Simulation summary

DFT-PBEsol run on SrTiO₃ (perovskite, 8 f.u. cell, 3 Ba in place of Sr), one quasi-random cell, stress-free, space group Cm, pseudocubic axes a ≤ b ≤ c, single domain at 0 K and fixed strain (remark: the same calculation in r2SCAN+rVV10 missed its lab check; seems to include a switch that may be irreversible; the cell is polar, so this may be a frozen ferroelectric's response; omits the quantum motion that keeps real SrTiO3 non-polar) finished: ΔD/(ε_0 ΔE) along a between E = ±1 MV/cm = 266, dielectric polarisation induced along a by a 1 MV cm⁻¹ field in the lower-permittivity sense = 8.22 μC cm⁻², stored energy density at 1 MV/cm along a (stiffer field polarity) = 3.53 J/cm³, induced polarization along the a axis at 1 MV/cm for the softer field polarity = 38.67 μC cm⁻², energy storage density at 1 MV/cm along the a axis, in the softer sense = 3.81 J/cm³
r2SCAN-D4//ωB97X-D3(BJ) run on gas-phase ion-pair formation e⁻ + Ga(OiPr)2 → Ga(OiPr)⁺ + OiPr⁻ + e⁻ (remark: not checked against measurements) finished: E_th (thermochemical, 0 K) = 8.63 eV
r2SCAN+rVV10 run on wurtzite-type AlN with magnesium substituted on 16.7% and hafnium on 16.7% of the cation sites, (0001) layer biaxially strained by -3%, one Al₃₂Mg₈Hf₈N₄₈ quasirandom cell, no configurational averaging finished: volume per cation site = 22.07 Å³, lattice parameter ratio c/a = 1.649, average internal parameter u = 0.3773, σ_∥ (mean in-plane stress, tensile positive) = -11.0 GPa
DFT-HSE06 run on V_O–S complex near the a-Al₂O₃/bixbyite In₂O₃(001) interface, at a depth of 0.1 Å in amorphous Al₂O₃ from interface 1 (remark: one site in one model; includes a wider rearrangement of the stack; not checked against measurements) finished: binding energy of S relative to a free S atom (positive if bound), charge state +1 before and after binding = 1.57 eV, binding energy of S relative to a free S atom (positive if bound), charge state 0 before and after binding = 2.72 eV
scalar-relativistic r2SCAN run on an isolated pair of neutral Na and Lu atoms, lowest electronic state found, relative to the separate atoms (remark: not checked against measurements) finished: V(r = 2 Å) = 2.614 eV, V(r = 2.2 Å) = 1.403 eV, V(r = 2.4 Å) = 0.728 eV, V(r = 2.6 Å) = 0.368 eV, V(r = 2.8 Å) = 0.022 eV, V(r = 3 Å) = -0.198 eV
ωB97X-D3(BJ) run on gaseous Ti(NHMe)4⁺, doublet, cation of: tetrakis(methylamido)titanium finished: charge on the Ti atom from Hirshfeld population analysis (HPA) = 0.58 e, least positive Hirshfeld charge on one methylamido ligand = 0.02 e, most positive Hirshfeld charge on one methylamido ligand = 0.35 e, Hirshfeld spin on Ti = -0.05, lowest Hirshfeld spin population on one methylamido ligand = 0.02, highest Hirshfeld spin population on one methylamido ligand = 0.90
r2SCAN+rVV10//rev-vdW-DF2 run on loss of one H atom from adsorbed CH₂CC to the Ni(111) surface, leaving CHCC* and H* (remark: the same calculation in rev-vdW-DF2 missed its lab check) finished: E_a from the adsorbed reactant = 0.97 eV
r2SCAN-D4//ωB97X-D3(BJ) run on gaseous ReF3, name: rhenium trifluoride finished: electronic energy difference E(quintet) − E(triplet) = 0.20 eV
r2SCAN ΔSCF on r2SCAN+rVV10 geometries run on bare Si(100), with buckled dimers (p(2×2)), C atom (bonded to 3 H and N; one of 8 alike) of intact adsorbed Ti(NMe2)4, coverage 0.85 per nm² (remark: its lab check passed, but had no case like this; partly dissociated, with a bond stretched by over 18%) finished: BE(C 1s) relative to E_vac of the surface prior to adsorption (single-line experimental calibration) = 290.70 eV
r2SCAN on r2SCAN+rVV10 geometries run on unsupported (111) nanosheet comprising 5 cationic layers of orthorhombic Pbcn-ZrO₂, pristine surface, indexed using lattice parameters 5.0, 5.6 and 5.2 Å (remark: not checked against measurements; the Pbcn crystal isn't quite a minimum; it may have no barrier to the lower form; only metastable) finished: surface energy per unit area (mean of both faces) = 1.32 J/m², E − E(bulk monoclinic P21/c) = 523.9 meV per cation, absolute electrostatic potential energy difference between the vacuum regions on either side of the slab = 0.01 eV
DFT-PBEsol run on Mo [Im-3m], off-center O on Mo's site (remark: not checked against measurements) finished: formation energy relative to the most stable O site = 0.29 eV
r2SCAN+rVV10 run on ZrO₂ in the monoclinic P21/c phase with cation-site fractions of 12.5% La and 6.25% Ti and a compensating O-site vacancy fraction of 3.12%, zero stress, one Zr₂₆La₄Ti₂O₆₂ special quasirandom structure (SQS) (remark: not checked against measurements) finished: bulk modulus (Voigt–Reuss–Hill average) = 178 GPa, VRH shear modulus = 77 GPa
DD-PBE0 run on N on O's site in amorphous In-Zn oxide (In:Zn = 1:2), at an O site originally bonded to In at 2.11 Å, In at 2.13 Å, In at 2.26 Å, In at 2.32 Å (remark: a learned potential made the glass; not checked against measurements, and a related check on crystals missed; one site in one model) finished: incorporation energy of ½N₂ into the O vacancy (initial charge 0, final charge -1, Fermi energy at the CBM, negative if exothermic) = 0.47 eV, incorporation energy of ½N₂ into the O vacancy (initial charge +2, final charge -1, Fermi energy at the CBM, negative if exothermic) = -0.48 eV
RPBE//rev-vdW-DF2 run on the reaction Al(N(CH3)2)3Cl* → Al(N(CH3)2)2Cl* + N(CH3)2* on Al/Sc-terminated Al3Sc(111) finished: E_a from the adsorbed reactant = 0.68 eV
rev-vdW-DF2 run on one gallium atom incorporated on the silicon sublattice in the outermost plane of the silicon-terminated (011) face of IrSi, b < a < c setting (remark: this method missed its lab check on pure metals) finished: ΔE_sub (Ga from GaH₃(g) − 3/2 H₂(g), Si to Si(s)) = -1.25 eV, energy of the impurity at this site relative to the same kind of site 4.5 Å deep (negative means more stable here) = -0.64 eV
LAK on r2SCAN geometries run on indium gallium oxide (amorphous, 3 In per 1 Ga), In atom (bonded to 6 O; 3.10 Å from the defect) at an O vacancy holding one H (charge +1; as H on metal; the missing O was bonded to 1 In and 2 Ga; nearest metals Ga at 1.8 Å, Ga at 2.2 Å, In at 2.3 Å, In at 3.2 Å and Ga at 3.2 Å) (remark: such values missed their lab check, which had only other elements; a learned potential made the glass) finished: ¹¹⁵In C_Q = -289 MHz
DFT-r2SCAN run on amorphous multicomponent oxide with In, Ga and Zn cations in a mole ratio of 5:1:6, O atom (bonded to 1 Ga and 2 Zn; 2.79 Å from the defect) at an O vacancy (charge +2; the missing O was bonded to 1 In, 1 Ga and 2 Zn; nearest metals In at 2.2 Å, Zn at 2.6 Å, Zn at 2.8 Å, Ga at 2.9 Å and Zn at 3.0 Å) (remark: not checked against measurements; a learned potential made the glass; the structure isn't a minimum in HSE06; without the cell's charged background, about 0.2 eV higher per unit of positive charge; with the core hole its sign may differ) finished: initial-state O 1s binding energy relative to the average for oxygen in the defect-free film = 0.03 eV, initial-state contribution to the O 1s binding energy shift, referenced to the same atom with no defect present = 0.24 eV
CCSD(T)//PBE0-D3(BJ) run on gas-phase reaction Zr(NMe2)4 + HF → ZrF(NMe2)3 + HNMe2 (remark: not checked against measurements; the reactants first form a complex; the barrier from the reactants' complex may be much higher) finished: one-step enthalpic barrier at 298 K, measured from the isolated reactants = -48.0 kJ mol⁻¹
LC-ωPBE-D3(BJ)/SMD//B3LYP-D4 run on hydrolytic cleavage of the silicon–oxygen bond of the SiO₂ model compound Si(OH)₂F-OSiH₃ facilitated by aqueous H₃PO₄, associative attack at 1 molar etchant, with 3 more water molecules included explicitly (remark: this method missed its lab check) finished: Gibbs free energy barrier at 25 °C (largest rise from the reactants or any preceding minimum) = 52.8 kJ mol⁻¹, log10(k_Eyring/s⁻¹) per bond at 25 °C with 1 mol/L etchant = 3.6
r2SCAN ΔSCF on r2SCAN+rVV10 geometries run on clean (110) surface of RuAl, S atom (bonded to 2 C, and to Ru and Al of the surface) of intact adsorbed thiophene, surface coverage 1.00 nm⁻² (remark: its lab check passed, but had no case like this; at best metastable, as a reacted form is lower) finished: BE(S 2p3/2) relative to the Fermi edge with single-line experimental calibration = 163.10 eV
LC-ωPBE-D3(BJ)/SMD//B3LYP-D4 run on Si-O bond breaking by HF₂⁻(aq) in SiO₂ modeled as a Si(OH)F₂-OSiH₃ cluster, associative attack at 1 molar etchant, with 6 more water molecules included explicitly (remark: this method missed its lab check; the change with temperature is unreliable) finished: log10(k_Eyring/s⁻¹) per bond at 80 °C with 1 mol/L etchant = 6.4
rev-vdW-DF2 run on adlayer of SiH₃ on the Si-terminated (10-12) surface of NbSi₂, periodic surface cell of 1.53 square nanometres (remark: not checked against measurements; at best metastable in rev-vdW-DF2; lies above a mixture of thinner and denser layers in rev-vdW-DF2) finished: integral formation energy per adsorbate at 9.1 nm⁻², SiH₄(g)/H₂(g) references = -0.19 eV
DD-PBE0 on r2SCAN geometries run on one Cu atom inserted into an a-C:H network containing 36% hydrogen, E_F at midgap (remark: not checked against measurements; the glass is a bond-switching model) finished: energetically favored charge state = 0.00 e
rev-vdW-DF2//r2SCAN+rVV10 run on clean GaAs(001) with α-type c(4×4) reconstruction, reaction In(CH3)3(g) → In(CH3)2* + CH3* (dissociative adsorption; In(CH3)2 goes to the As atom and CH3 to the Ga atom) at the two atoms of one dimer (bare Ga and bare As), mid-block dimer, 1.28 nm² periodic cell (remark: not checked against measurements) finished: product energy referenced to the separated reactants = -1.58 eV